First-principles data

compound & case & functional & remark & result \\
\hline
(0001) face of β-Si$_{3}$N$_{4}$ bearing 6.0 NH$_{2}$ and 6.0 NH per 100 Å² & reaction N-H* + Al(iBu)3 → N-Al(iBu)2* + isobutane (first ligand exchange), 1.50 nm² cell & r2SCAN+rVV10 & this method missed its lab check on barriers & energy barrier relative to the adsorbed reactants 1.30 eV; relative energy of the TS (separated reactants = 0) -0.52 eV; E(TS) − E(adsorbed products) 1.36 eV; overall activation energy (maximum energy increase from any state to any later state, including desorption) 1.30 eV \\
regular O atom (as a self-trapping site) near the interface of amorphous HfO2 on amorphous SiO2 & 0.6 Å into the amorphous HfO2 from interface 2, at a site bonded to 1 Hf + 1 Si & HSE06 & one site in one model; shallow levels aren't counted & most stable defect charge state with the Fermi energy at the amorphous HfO$_{2}$ valence-band edge 1 e; stable charge state at the CBM of amorphous HfO$_{2}$ 0.00 e \\
a-SiO$_{2}$ (4.1 OH/nm²) & loss peak (mostly the O-H stretch of weakly hydrogen-bonded OH bonded to Hf and Si) in the infrared difference spectrum (after less before, reacting groups only, field normal to the surface, 20 cm-1 line width) of the step O-H* + (O)2HfCl2* → (O)3HfCl* + HCl (earlier: HfCl4 binds at O-H and loses Cl as HCl, then the grafted group loses Cl as HCl to another O-H), 1.5 nm² cell & r2SCAN+rVV10 & such values missed their lab check in r2SCAN+rVV10; one small patch, and a learned potential made the glass; the product may have lower forms & harmonic frequency 3646 1/cm \\
the second intermediate in the aqueous cleavage of the Zr-O bond of Zr(OH)3-OZr(OH)3 (a cluster model of ZrO2) by oxalic acid & 3 further explicit waters, etchant at 1 mol/L, a path on which the metal first binds the new group; at this point: with the bond whole and a new group other than water on the metal & B3LYP-D4/C-PCM & - & r(Zr–O_leaving) 2.129 Å \\